According to DD-r2SCAN, a substitutional calcium impurity at the gallium site neighboring a substitutional cadmium impurity at the gallium site (CaGa–CdGa) in wurtzite gallium mononitride in P6₃mc (spin state with total moment 0 μB for defect charge 0 and 1 μB for defect charge -1) (remark: the spin is unsure; may be a broken-symmetry spin state) has a mass-weighted displacement ΔQ between the charge states (0/-1) of 2.07 amu^½ Å and a largest displacement of an atom between the charge states (0/-1) of 0.16 Å.
At the PBEsol + non-self-consistent spin-orbit coupling on rescaled r2SCAN geometries level, a freestanding 2.95-nm-thick (001)-oriented thin film of NbAs (niobium monoarsenide) in I4₁md (non-symmetric slab, 20 layers of atoms, niobium-terminated upper face decorated with ordered oxygen adatoms (8.3 nm⁻²), at 300 K, current parallel to the less resistive <100> axis in the film plane) (remark: not checked against measurements) shows a ballistic conductance per width (Fermi level shifted by -0.2 eV) of 9.69 G₀/nm, a ballistic conductance per width (Fermi level shifted by -0.1 eV) of 7.76 G₀/nm, a ballistic conductance per width (Fermi level shifted by +0.1 eV) of 6.26 G₀/nm and a ballistic conductance per width (Fermi level shifted by +0.2 eV) of 7.67 G₀/nm.
According to LAK on r2SCAN geometries, an H atom (neighbours In at 1.87 Å (which has 5 O), In at 1.99 Å (4 O); nearest O at 2.43 and 2.67 Å) at an O vacancy with one H 3.7 Å away (charge -1; as H on metal; the missing O was bonded to 3 In; the metals nearest to the vacant site are In at 1.9 Å, In at 2.0 Å, In at 2.4 Å, In at 2.7 Å and Zn at 4.0 Å) in amorphous In-Zn mixed oxide with a molar In-to-Zn ratio of 5:1 (remark: such values missed their lab check, which had only other elements; a learned potential made the glass; the structure isn't a minimum in HSE06; it may ionize in a larger cell; metals trap two of the electrons, and in HSE06 such forms are almost never as stable as charge +1) has a quadrupole coupling C_Q of ²H of 0.038 MHz and a field-gradient asymmetry η of 0.89.
At the HSE06 level, interstitial H near the interface of amorphous HfO2 on amorphous In2O3 (2.1 Å into the amorphous HfO2 from interface 1, bonded to 1 O at charge +1, bonded to 2 Hf + 1 In at charge -1, Fermi level at the VBM of amorphous In2O3, against H2 molecules) (remark: one site in one model; not checked against measurements) shows a formation energy (charge +1) of -3.40 eV.
At the r²SCAN level, an O atom (bonded to 1 Ga and 3 Zn; to 1 In, 1 Ga and 2 Zn without the defect; 3.68 Å from the defect) at interstitial H (charge -1; as a hydroxyl; nearest metals Zn at 2.7 Å, Ga at 2.7 Å, Ga at 2.9 Å, In at 2.9 Å and Ga at 3.2 Å) in amorphous In-Ga-Zn oxide (In:Ga:Zn = 1:3:2) (remark: such values missed their lab check; a learned potential made the glass; metals trap two of the electrons, and in HSE06 such forms are almost never as stable as charge +1) shows a quadrupole coupling C_Q of ¹⁷O of -4.21 MHz and a field-gradient asymmetry η of 0.14.
According to rev-vdW-DF2, N₂ adsorbed on the Si-terminated NbSi₂(101̄2) surface precovered with 15.6 Si atoms/nm² (slab area 1.53 × 10⁻¹⁴ cm² per cell) (remark: the surface itself rearranges; the layer rearranges into a lower form than its reference; an adsorbed state may be short-lived; the layer has a lower arrangement that the search missed; the layer is metastable) has a net Bader charge on the adsorbate of -0.04 e, a work function change on adsorption of 0.03 eV and a highest harmonic wavenumber of the adsorbate of 2333 cm-1.
According to HSE06 ΔSCF on r2SCAN geometries, a substitutional fluorine impurity at the oxygen site neighboring a substitutional yttrium impurity at the zirconium site (FO–YZr) in HfZrO₄ (hafnium zirconate) in Pc (polar orthorhombic phase, Hf and Zr in alternate (001) planes, charge -2, on the O site with 2 Zr at 2.04 to 2.16 Å and 1 Hf at 2.13 Å, atom: Zr with 6 O at 2.10 to 2.42 Å and 1 F at 2.32 Å, 2.3 Å from the defect) (remark: such values missed their lab check, which had only other elements) has a core-level Zr 3d binding-energy shift (relative to the perfect crystal) of -2.45 eV.
At the HSE06 on r2SCAN geometries level, a Zn atom (bonded to 4 O and 1 H; to 4 O without the defect; 2.24 Å from the defect) at interstitial H (charge -1; as H on metal; nearest metals Zn at 1.7 Å, Ga at 1.8 Å, Zn at 2.2 Å, Zn at 3.0 Å and Zn at 3.1 Å) in amorphous Ga-Zn mixed oxide with a molar Ga-to-Zn ratio of 1:5 (remark: such values missed their lab check; a learned potential made the glass; usually not the lowest form at this charge; the sign means little, as η is near 1) shows a quadrupole coupling C_Q of ⁶⁷Zn of 18.8 MHz.
At the HSE06 level, a substitutional molybdenum impurity at the titanium site (MoTi) in rutile titanium(IV) oxide in P4₂/mnm (charge 0, spin 1, about C2h symmetry, nucleus: O with 2 Ti at 1.96 to 1.97 Å and 1 Mo at 1.99 Å, 1.99 Å from the atom with the most spin, mean of 2 alike) shows an isotropic ¹⁷O hyperfine coupling a of 3.10 MHz, an axial ¹⁷O hyperfine coupling b (A∥ = a + 2b) of -1.88 MHz, a quadrupole coupling eQVzz/h of ¹⁷O of 1.83 MHz, a field-gradient asymmetry η of 0.87, a net spin on the atom (in its Voronoi cell) of 0.030 electrons and a net s spin on the atom (in its PAW sphere) of -0.001 electrons.
At the DLPNO-CCSD(T)/CBS//B3LYP-D4 plus ωB97M-V/SMD solvation level, the aqueous cleavage of the Si-P bond of SiF3-PH2 (a cluster model of phosphorus-doped silicon) by F⁻ (3 extra explicit H2O, [etchant] = 1 M, associative pathway) (remark: this method missed its lab check; the change with temperature is unreliable) shows a log10 of the Eyring rate per bond in s⁻¹ (80 °C, 1 mol/L of etchant) of 1.7.
At the PBEsol on HSE06 geometries level, a substitutional phosphorus impurity at the silicon site neighboring a substitutional yttrium impurity at the zirconium site (PSi–YZr) in zircon (ZrSiO₄) (charge +1, spin 1/2, about Cs symmetry, nucleus: O with 1 Si at 1.60 Å and 2 Zr at 2.15 to 2.30 Å, 2.67 Å from the atom with the most spin, mean of 2 alike) shows an isotropic ¹⁷O hyperfine coupling a of -1.45 MHz, an axial ¹⁷O hyperfine coupling b (A∥ = a + 2b) of -8.99 MHz and a net spin on the atom (in its Voronoi cell) of 0.056 electrons.
At the LAK on r2SCAN geometries level, an O atom (bonded to 1 In and 3 Zn; 3.40 Å from the defect) at an O vacancy holding one H (charge -1; as H on metal; the missing O was bonded to 1 In and 3 Zn; nearest metals Zn at 1.9 Å, Zn at 2.1 Å, Zn at 2.1 Å, In at 2.2 Å and Zn at 3.1 Å) in amorphous In-Zn oxide (In:Zn = 1:3) (remark: such values missed their lab check; a learned potential made the glass; it may ionize in a larger cell; metals trap two of the electrons, and in HSE06 such forms are almost never as stable as charge +1; the sign means little, as η is near 1) shows a quadrupole coupling C_Q of ¹⁷O of 1.85 MHz.
At the LC-ωPBE-D3(BJ)/SMD//B3LYP-D4 level, the cleavage of the Mo–O bond by HF in water for the MoO₂(OH)-OMoO₂OH cluster model of MoO₃ (no added explicit waters, c(etchant) = 1 mol dm⁻³, path starting with coordination of the new group to the metal) (remark: this method missed its lab check; includes the metal's uptake of water; the metal may hold too few waters; forms with a further bridge, which can be much lower, were left out) shows a Gibbs energy of the reactant complex relative to the separated reactants (25 °C) of 14.4 kJ/mol, a Gibbs energy of the first transition state relative to the separated reactants (Mo-F forms and H transfer, 25 °C) of 42.3 kJ/mol, a Gibbs energy of the intermediate relative to the separated reactants (with the bond whole and a new group other than water on the metal, 25 °C) of -18.9 kJ/mol, a Gibbs energy of the second transition state relative to the separated reactants (Mo-O breaks, 25 °C) of 16.3 kJ/mol and a Gibbs energy of the product complex relative to the separated reactants (25 °C) of 9.8 kJ/mol.
At the PBEsol level, the band of the bend of OH bonded to Hf and Si (one mode per cell) at the reacting site before the step O-HfCl3* + Me2NNH2 → O-HfCl2(NHNMe2)* + HCl (earlier: HfCl4 binds at O-H and loses Cl as HCl) on hydroxylated (101) face of α-cristobalite SiO₂ with 4.9 OH nm⁻² present as single silanols (computational cell 1.6 nm² in area) (remark: not checked against measurements; rough, from few k-points) shows an infrared intensity (per cell, summed over both in-plane directions) of 120 km/mol.
According to HSE06 on r2SCAN geometries, a Ga atom (bonded to 4 O; 3.31 Å from the defect) at an O vacancy holding one H (charge -1; as H on metal; the missing O was bonded to 1 In and 2 Zn; nearest metals Zn at 1.8 Å, In at 1.9 Å, Zn at 1.9 Å, In at 3.1 Å and Ga at 3.5 Å) in amorphous In-Ga-Zn oxide (In:Ga:Zn = 3:1:2) (remark: such values missed their lab check; a learned potential made the glass; it may ionize in a larger cell; metals trap two of the electrons, and in HSE06 such forms are almost never as stable as charge +1) has a quadrupole coupling C_Q of ⁷¹Ga of 19.7 MHz.
At the r²SCAN level, lutetium-doped HfO₂, monoclinic P21/c polymorph, 6.25% cation-site substitution, 1.56% of O sites vacant as compensation (in-plane cell vectors of the polar phase's (001) plane scaled by -2% biaxial strain, own orientation of lowest energy, one special quasi-random Hf₃₀Lu₂O₆₃ cell) (remark: not checked against measurements) shows a shortest edge of the pseudocubic cell of 4.940 Å, a middle edge of the pseudocubic cell of 5.149 Å and a longest edge of the pseudocubic cell of 5.375 Å.
According to LC-ωPBE, a Ge dangling bond (backed by three O) near the interface of GeO2 on Ge(001) (3.7 Å into the amorphous GeO2 from interface 2, total charge 0, reaction: Ge• + H2O → Ge-OH + H) (remark: one path at one site in one model; the released atom ends up bonded, not free; not checked against measurements) has a reverse barrier of 1.62 eV.
According to optB88-vdW on rev-vdW-DF2 geometries, an ordered monolayer of the carboxylic acid C12H24O3 (R-COOH → RCOO* + H*, R = 11-hydroxyundecyl, H* on a surface anion) on bare rutile SnO2(110) (4.66 molecules per nm², 2 per cell) (remark: not checked against measurements; sensitive to the slab's thickness; not every molecule is bonded to the surface; protons moved, so the layer isn't quite the equation's product) has a reaction energy per molecule (from the uncoated surface and the gas, negative if favourable) of -3.29 eV.
At the rev-vdW-DF2 level, the CH₃C(O)₂CHC(O)O* + O* → CH₃C(O)₂CC(O)O* + OH* step on the (100) surface of Rh shows a C-H distance in the transition state (breaking bond) of 1.50 Å, a H-O distance in the transition state (forming bond) of 1.16 Å, a magnitude of the transition state's imaginary frequency (rigid slab) of 1203 cm-1, a net Bader charge on the adsorbate in the transition state of -2.12 e and a zero-point correction to the forward barrier of -0.16 eV.
At the binary-encounter-Bethe (BEB) theory on G0W0 levels//ωB97X-D3(BJ) level, gaseous Hf(NMe2)2(OiPr) (name: bis(dimethylamido)(isopropoxo)hafnium) (remark: not checked against measurements) shows a total electron-impact ionization cross section at 50 eV of 32.4 Å², a total electron-impact ionization cross section at 70 eV of 34.0 Å², a total electron-impact ionization cross section at 100 eV of 32.9 Å², a total electron-impact ionization cross section at 200 eV of 26.0 Å², a total electron-impact ionization cross section at 500 eV of 15.2 Å² and a total electron-impact ionization cross section at 1000 eV of 9.18 Å².
At the HSE06-D3(BJ)//r2SCAN+rVV10 level, the reaction GaCH3(g) + H* → GaH(CH3)* (insertion in a surface bond) at a surface Ge atom on hydrogen-terminated Ge(111) surface (slab model with a 1.25 nm² lateral cell) (remark: not checked against measurements) shows an adsorption energy before reaction (negative if bound) of -0.49 eV and a reaction energy (from the separated reactants to the product) of -1.55 eV.
At the harmonic transition-state theory on optB88-vdW//rev-vdW-DF2 level, the reaction Si2H6* → 2 SiH3* on Ru(10-15) precovered with 2.4 Me-amd per nm² (1.69 nm² cell, Me-amd: N,N'-dimethylacetamidinate) (remark: the same calculation in rev-vdW-DF2 missed its lab check on clean surfaces' barriers; an adsorbate has partly split; an adsorbed state may be short-lived; it may split as it lands; the barrier may be far too high, as the path may not begin at the reactant's lowest pose; only an estimate, as no saddle converged) shows a log10 of the forward rate constant in s⁻¹ (200 °C) of 6.5, a log10 of the forward rate constant in s⁻¹ (300 °C) of 7.6 and a log10 of the forward rate constant in s⁻¹ (400 °C) of 8.4.
According to HSE06, a Ga atom (bonded to 4 O at 1.86 to 1.89 Å; 2.9 Å from the defect's centre; 1.2 Å into the amorphous In3GaZn2O8 from the interface) at an O vacancy (charge +2; 1.1 Å into the amorphous In3GaZn2O8 from the interface) in a stack of a-Al₂O₃-coated a-In₃GaZn₂O₈ (remark: one small model of the interface; includes a wider rearrangement of the stack) has an intrinsic-atomic-orbital (IAO) charge of Ga (ground state) of 1.14 e.
At the r²SCAN level, an O atom (bonded to 1 In and 2 Ga; 3.15 Å from the defect) at an O vacancy with one H 3.4 Å away (charge -1; as H on metal; the missing O was bonded to 3 In and 1 Zn; the metals nearest to the vacant site are Ga at 1.6 Å, In at 1.7 Å, In at 2.4 Å, Zn at 3.0 Å and In at 3.6 Å) in In-Ga-Zn oxide (amorphous, 2:1:1 metal atomic ratio) (remark: not checked against measurements; a learned potential made the glass; metals trap two of the electrons, and in HSE06 such forms are almost never as stable as charge +1; without the cell's charged background, about 0.2 eV higher per unit of positive charge; with the core hole its sign may differ) shows an initial-state O 1s binding-energy shift (relative to its element's mean in the defect-free film) of -0.19 eV and an initial-state O 1s binding-energy shift (relative to the same atom without the defect) of -0.09 eV.